DFT results

[DFT-PBEsol] Ga₂AlP₃ (space group P3m1, #156): lattice constant a = 3.854 Å, lattice constant c = 9.436 Å, density = 3.548 g/cm³, mean distance to the nearest neighbour = 2.357 Å